Relaxed structures from a DFT study of a Ga vacancy near the interface of Al2O3 on Ga-terminated GaAs(001)

They can include metastable forms and reference structures, such as a clean host or a free molecule. Learned potentials proposed many of the starting structures, and made any amorphous part.

A periodic cell (Al112As96Ga111H4O190, net moment 1 μB), relaxed in HSE06:
513
Lattice="11.3358 11.3358 0 -11.3358 11.3358 0 -0.0466 0.1965 31.2178" pbc="T T T"
Ga 8.661 8.688 0.149
O 1.733 4.079 0.239
Ga -2.679 8.693 0.155
Ga -8.775 8.813 0.228
Ga 2.561 8.82 0.222
O 1.733 15.42 0.235
Ga -11.209 11.241 0.317
Ga 0.128 11.251 0.322
Ga -3.175 14.078 0.255
Ga 8.157 14.079 0.253
Ga -5.54 16.827 0.32
Ga 5.791 16.827 0.325
Ga -6.079 11.797 0.488
Ga 5.256 11.806 0.48
Ga 2.855 2.89 0.97
Ga 2.855 14.238 0.973
As -1.533 4.288 1.383
As -1.527 15.625 1.393
As 1.241 7.151 1.462
As -4.283 7.262 1.488
As 7.062 7.257 1.482
As 1.244 18.482 1.482
As -7.248 10.045 1.709
As -1.449 10.049 1.746
As 9.886 10.039 1.74
As 4.088 10.055 1.698
As -10.004 12.659 1.917
As 1.335 12.669 1.925
As -4.375 12.793 1.877
As 6.953 12.796 1.871
As 4.365 4.426 1.951
As 4.362 15.766 1.968
Ga -2.893 5.731 2.919
Ga -2.883 17.074 2.925
Ga -0.133 2.953 2.985
Ga 2.665 5.822 3.005
Ga -5.739 8.597 3.014
Ga 5.601 8.602 2.985
Ga -0.121 14.301 3.005
Ga 2.684 17.176 3.046
Ga -0.047 8.524 3.06
Ga -0.055 19.858 3.071
Ga -2.887 11.38 3.209
Ga 8.44 11.373 3.183
Ga -8.566 11.331 3.307
Ga 2.786 11.345 3.304
Ga -5.644 14.291 3.337
Ga 5.692 14.285 3.347
As 1.312 4.336 4.439
As -1.5 7.114 4.444
As 4.137 7.21 4.421
As -1.506 1.55 4.504
As -7.187 7.219 4.482
As 6.989 9.948 4.518
As -4.342 9.953 4.537
As -1.489 12.901 4.533
As 1.321 15.683 4.468
As -1.508 18.451 4.471
As -4.209 4.422 4.579
As 1.323 9.92 4.593
As -7.14 12.828 4.615
As 4.199 12.822 4.643
As -4.206 15.765 4.579
As 1.302 21.248 4.603
Ga 2.706 2.917 5.926
Ga -0.095 5.723 5.898
Ga -5.754 5.787 5.914
Ga 5.522 5.771 5.86
Ga -2.898 8.527 5.918
Ga 8.431 8.558 5.928
Ga -0.065 11.435 5.94
Ga 11.215 11.419 5.933
Ga -0.072 17.087 5.931
Ga -2.875 2.925 5.986
Ga 2.76 8.515 5.956
Ga -5.717 11.403 5.994
Ga 5.656 11.399 6.002
Ga -2.864 14.297 6.006
Ga 2.736 14.282 5.959
Ga 2.765 19.904 6.004
As 4.17 4.328 7.307
As 1.316 7.135 7.346
As 6.929 7.156 7.343
As -1.486 9.992 7.324
As 1.318 1.481 7.356
As -1.467 4.331 7.384
As -4.332 7.163 7.369
As 4.192 9.932 7.373
As -7.153 10 7.395
As 9.789 10.012 7.368
As 1.373 12.82 7.389
As 7.052 12.829 7.397
As -4.297 12.854 7.374
As -1.469 15.717 7.418
As 4.188 15.685 7.355
As 1.322 18.495 7.394
Ga 2.757 5.729 8.718
Ga -0.087 2.889 8.792
Ga -2.915 5.731 8.787
Ga -5.729 8.59 8.802
Ga -0.063 8.6 8.773
Ga -8.585 11.414 8.795
Ga -2.873 11.416 8.764
Ga 2.837 11.421 8.847
Ga 5.588 14.224 8.785
Ga -5.745 14.268 8.769
Ga -0.053 14.259 8.806
Ga -2.914 17.145 8.838
Ga 2.773 17.091 8.783
Ga -0.12 19.942 8.792
As 5.726 8.7 8.873
Ga 8.311 11.315 8.915
As 4.181 7.188 10.123
As 1.365 4.328 10.15
As -1.495 7.181 10.175
As -4.288 10.02 10.177
As 1.37 9.998 10.219
As -7.148 12.84 10.184
As -1.473 12.817 10.209
As 9.839 12.794 10.211
As 7.018 15.647 10.216
As -4.326 15.674 10.211
As 1.372 15.671 10.188
As 4.176 18.524 10.212
As 1.335 21.343 10.228
As 4.402 12.661 10.262
As -1.674 18.716 10.253
Ga -0.028 5.775 11.543
Ga 2.839 14.173 11.546
Ga -0.114 17.183 11.525
Ga 2.754 2.921 11.577
Ga -5.715 5.783 11.609
Ga 5.631 5.821 11.61
Ga -2.896 8.604 11.612
Ga 8.08 9.032 11.61
Ga 6.143 11.039 11.562
Ga -5.698 11.429 11.592
Ga -0.037 11.429 11.649
Ga -2.929 14.206 11.624
Ga 8.432 14.198 11.641
Ga -0.054 0.114 11.67
Ga 2.819 8.62 11.669
Ga 2.767 19.936 11.668
As -1.421 4.326 12.925
As 4.15 4.377 12.934
As -1.442 15.668 12.907
As 4.16 15.671 12.938
As 1.364 7.134 13.024
As -4.346 7.253 13.043
As 6.969 7.309 13.036
As -7.083 10.04 13.033
As -1.448 9.976 13.046
As 4.348 10.032 12.997
As 1.404 12.86 13.037
As 1.317 18.473 13.036
As 1.386 1.544 13.062
As 9.86 10.009 13.06
As -4.34 12.803 13.098
As 7.043 12.771 13.106
Ga -2.835 5.766 14.245
Ga -2.841 17.136 14.217
Ga -0.05 2.995 14.448
Ga -8.445 11.501 14.441
Ga 2.937 11.491 14.4
Ga -5.841 14.308 14.39
Ga -0.04 14.331 14.414
Ga 5.498 14.26 14.376
Ga 2.778 17.036 14.426
Ga 2.785 5.711 14.455
Ga 0 8.593 14.483
Ga -2.889 11.322 14.488
Ga 8.487 11.36 14.544
Ga -0.042 19.93 14.482
Ga -5.786 8.619 14.582
Ga 5.521 8.595 14.618
As -4.343 4.437 15.56
As -4.336 15.804 15.562
As -1.435 1.527 15.848
As -1.48 7.057 15.821
As -9.755 9.961 15.776
As 1.625 9.957 15.761
As -1.444 12.837 15.782
As -1.498 18.396 15.826
As 3.994 7.191 15.927
As 1.367 15.655 15.949
As 4.002 18.543 15.876
As 1.37 4.322 15.961
As -7.212 13.002 15.984
As 4.132 12.979 15.983
As -4.244 9.961 16.072
As 7.095 9.959 16.083
Ga -3.103 14.241 16.879
Ga 8.218 14.246 16.909
Ga -5.712 5.83 17.025
Ga -11.09 11.536 16.986
Ga 0.255 11.53 16.953
Ga 5.629 5.818 17.056
Ga -5.511 11.747 17.216
Ga 5.828 11.732 17.232
Ga 0.169 5.983 17.332
Ga -3.125 8.033 17.336
Ga 0.166 17.319 17.321
Ga -3.136 19.375 17.347
Ga 2.391 2.728 17.611
Ga 2.393 14.061 17.598
Ga 2.649 8.583 17.701
Ga 2.645 19.928 17.692
O -4.666 7.167 17.942
O 0.905 7.688 17.912
O -4.327 13.125 17.878
O 6.998 13.121 17.899
O 0.904 19.022 17.909
O 6.668 7.161 17.963
H 5.033 16.107 18.034
H -6.286 16.073 18.051
O -10.018 12.572 18.197
O 1.309 12.572 18.177
O -0.149 10.416 18.413
O -0.15 21.75 18.439
O -2.642 3.707 18.478
O -2.619 15.029 18.451
O -7.018 8.391 18.643
O 4.32 8.393 18.657
O -6.526 11.232 18.685
O 4.803 11.228 18.698
Al -0.232 8.713 18.808
Al -0.231 20.044 18.813
O -0.081 5.081 18.927
O -1.91 8.025 18.856
O -0.074 16.418 18.919
O -1.909 19.355 18.862
O 2.829 3.891 19.007
O 2.835 15.218 19
O -8.998 9.984 19.215
O 2.33 9.982 19.215
Al -5.516 7.615 19.533
Al 5.818 7.618 19.548
Al 1.129 11.294 19.544
Al -3.78 13.781 19.49
Al 7.547 13.778 19.509
Al -10.2 11.29 19.559
Al -1.31 3.88 19.691
Al -1.303 15.217 19.679
Al -7.294 9.749 19.786
Al 4.031 9.751 19.795
Al 1.381 4.753 20.13
Al -6.114 12.127 20.102
Al 5.217 12.121 20.115
O -4.94 15.117 20.08
O 6.381 15.116 20.089
Al -6.949 15.388 20.081
Al 4.387 15.377 20.084
Al 1.385 16.089 20.123
O 4.924 6.055 20.227
O 4.929 17.395 20.224
O -2.198 2.305 20.314
O 1.886 6.596 20.29
O -4.404 12.092 20.312
O 6.926 12.091 20.329
O -2.197 13.647 20.309
O 0.345 14.509 20.347
O 1.89 17.931 20.287
O 0.342 3.172 20.357
O -3.988 6.911 20.393
O -5.263 9.306 20.439
O -3.991 18.248 20.408
O 6.074 9.306 20.454
Al -2.452 7.697 20.575
O -0.022 8.598 20.584
Al -2.453 19.031 20.58
O -0.016 19.931 20.589
O -6.976 13.567 20.685
O 4.354 13.562 20.693
Al -4.109 5.203 20.809
O -0.437 11.281 20.769
O 10.907 11.281 20.786
Al -4.103 16.537 20.811
O -2.296 4.915 20.87
O -2.29 16.253 20.859
Al 3.47 6.691 21.046
O -9.472 12.22 21.006
O 1.858 12.22 20.996
Al 3.475 18.031 21.04
O -2.597 9.374 21.108
O 8.742 9.374 21.112
O -7.495 8.445 21.161
O 3.839 8.441 21.168
Al -4.003 10.505 21.203
Al 7.335 10.503 21.213
O -7.043 11.02 21.177
O 4.283 11.016 21.187
O 3.086 4.654 21.28
Al -1.597 12.461 21.348
O 3.088 15.988 21.275
Al 0.575 7.076 21.407
Al 9.742 12.459 21.358
Al 0.58 18.409 21.408
O 0.302 5.3 21.65
Al -0.931 9.802 21.588
O 0.305 16.633 21.646
Al -0.927 21.134 21.592
Al 0.901 2.205 21.671
Al 0.899 13.542 21.662
Al -7.936 12.518 21.814
Al 3.389 12.518 21.819
O -1.448 7.145 22.047
O -1.446 18.478 22.049
Al -6.306 9.268 22.244
Al 5.029 9.268 22.249
O -2.767 11.582 22.228
O 8.57 11.58 22.234
Al -1.347 5.271 22.393
Al -1.344 16.604 22.388
O -4.579 5.208 22.527
O -4.58 16.54 22.527
O -0.567 1.848 22.623
O -0.567 13.182 22.614
O 2.163 2.741 22.821
O -4.86 10.326 22.842
O 2.165 14.072 22.813
O 3.549 6.553 22.917
O 6.477 10.325 22.851
O 3.551 17.89 22.911
Al 2.983 4.477 23.035
O 1.055 7.688 23.013
O -5.294 7.873 23.04
O 6.041 7.871 23.045
Al 2.985 15.811 23.029
O 1.056 19.02 23.014
O -2.315 3.859 23.32
Al -5.945 6.187 23.328
Al 5.391 6.184 23.331
O -0.585 9.688 23.322
O -4.661 13.446 23.27
O 6.676 13.448 23.272
O -2.315 15.193 23.313
O -0.585 21.019 23.328
O -7.347 12.188 23.455
O 3.987 12.189 23.458
Al -4.106 15.132 23.511
Al 7.23 15.135 23.512
O -7.609 9.405 23.597
O 3.727 9.405 23.603
O -6.706 15.712 23.625
O 4.631 15.713 23.622
Al -0.681 7.627 23.821
Al 2.651 7.92 23.788
Al -3.674 11.683 23.756
Al 7.663 11.682 23.762
Al -0.68 18.959 23.821
Al 2.652 19.256 23.787
Al -1.497 2.459 24.001
O -0.703 5.832 24.023
Al -1.497 13.793 23.994
O -0.702 17.163 24.021
Al -4.198 8.863 24.092
Al 7.137 8.863 24.095
O -9.845 12.017 24.275
O 1.489 12.018 24.272
Al -6 12.952 24.279
Al 5.337 12.953 24.278
Al -8.255 10.894 24.449
Al 0.38 10.663 24.472
Al 3.081 10.894 24.451
Al 0.382 21.997 24.474
Al 1.534 2.568 24.608
O 2.025 4.438 24.556
O -3.091 10.19 24.572
O 8.246 10.189 24.577
Al 1.535 13.902 24.604
O 2.027 15.77 24.55
O -2.564 7.813 24.686
O -2.561 19.146 24.686
O -2.574 12.73 24.838
O 8.763 12.73 24.842
O -0.179 3.086 24.956
O 1.765 9.689 25.01
O -0.179 14.419 24.95
O 1.768 21.022 25.008
O -6.033 6.285 25.081
O 5.303 6.283 25.084
O -4.913 11.831 25.212
O 6.423 11.832 25.213
O -4.519 15.546 25.158
O 6.817 15.549 25.16
Al -0.467 4.805 25.39
Al -6.328 15.791 25.411
Al 5.009 15.792 25.408
Al -0.468 16.138 25.389
O 2.321 7.183 25.465
Al -1.853 9.38 25.502
O -6.66 13.982 25.518
O 4.677 13.983 25.516
O 2.323 18.516 25.462
Al -1.85 20.713 25.502
O -0.315 8.176 25.564
O -5.221 8.955 25.626
O 6.115 8.954 25.629
O -0.312 19.507 25.565
O -0.727 10.774 25.825
O -0.724 22.107 25.827
O -7.346 11.393 25.929
O 3.989 11.394 25.931
Al 2.241 5.461 26.007
Al 2.242 16.793 26.004
Al 1.334 8.465 26.222
Al 1.336 19.797 26.221
O -1.943 5.13 26.328
Al -5.48 7.332 26.343
Al 5.856 7.331 26.345
O -1.944 16.463 26.325
O 2.022 2.294 26.371
Al -5.689 10.523 26.37
Al 5.647 10.523 26.369
Al -3.546 12.484 26.414
Al 7.79 12.484 26.417
O 2.022 13.63 26.367
Al -2.374 7.097 26.498
Al -2.373 18.431 26.497
O 3.749 4.87 26.64
Al -7.638 13.06 26.596
Al 3.699 13.062 26.595
O 3.751 16.205 26.637
Al -3.731 4.569 26.715
O 0.623 5.231 26.728
Al -3.73 15.904 26.713
O 0.624 16.563 26.725
O -3.994 6.504 26.821
O -3.994 17.838 26.821
O -3.419 14.112 27.037
O 7.917 14.113 27.038
O -2.456 8.908 27.097
O -2.453 20.241 27.097
O -6.724 7.236 27.585
O 4.611 7.236 27.586
Al -0.804 11.08 27.553
Al 10.532 11.078 27.555
O -4.66 11.491 27.611
O 6.676 11.491 27.611
O 2.081 9.017 27.746
O 2.083 20.35 27.745
Al 0.855 2.292 27.768
O -6.511 9.838 27.844
O 4.824 9.839 27.843
O -2.267 12.015 27.797
O 9.069 12.013 27.798
Al 0.856 13.629 27.765
O -5.295 15.864 27.786
O 6.041 15.866 27.788
O -0.667 3.158 27.986
O -1.388 6.913 27.988
O -10.646 11.886 28.022
O 0.689 11.888 28.02
O -0.667 14.493 27.984
O -1.386 18.245 27.986
Al -0.934 5.171 28.082
Al -0.935 16.504 28.083
O -6.993 13.008 28.212
O 4.343 13.012 28.211
Al 4.5 5.538 28.254
Al 4.499 16.874 28.253
Al -2.327 2.654 28.422
Al -7.597 8.539 28.385
Al 3.739 8.541 28.384
Al -2.327 13.987 28.421
O -0.33 9.696 28.511
O -0.329 21.03 28.511
O -2.722 4.513 28.73
O -2.72 15.847 28.727
Al -1.679 8.542 28.76
Al -6.505 11.314 28.764
Al 4.83 11.317 28.761
Al -1.675 19.874 28.758
Al -9.915 10.347 28.912
Al 1.419 10.352 28.912
O 1.855 2.829 29.113
O 3.029 5.369 29.11
O 1.855 14.167 29.109
O 3.024 16.71 29.101
Al -3.646 11.454 29.212
Al 7.691 11.452 29.21
Al -4.397 4.858 29.278
O -8.316 11.285 29.28
O 3.019 11.289 29.279
Al -4.394 16.191 29.275
Al -8.207 13.043 29.525
Al 3.128 13.048 29.523
O 0.093 5.336 29.574
O 0.091 16.671 29.575
O -5.666 6.021 29.731
O 5.676 6.021 29.728
O -2.917 9.842 29.713
O 8.418 9.839 29.711
Al 1.709 4.567 29.783
Al 1.708 15.905 29.779
O -3.046 13.183 29.873
O 8.289 13.182 29.873
O -7.839 8.474 30.06
O 3.5 8.478 30.059
O -5.331 11.45 30.081
O 6.005 11.452 30.077
H -0.572 0.954 30.407
H -0.571 12.304 30.414
O -1.565 7.719 30.462
O -1.558 19.05 30.46
O 1.172 10.149 30.698
O 1.173 21.476 30.697
O -4.426 15.561 30.911
O 6.904 15.561 30.913
O -7.408 13.291 31.05
O 3.924 13.3 31.049
Ga -0.49 6.25 31.125
Ga -0.482 17.585 31.131
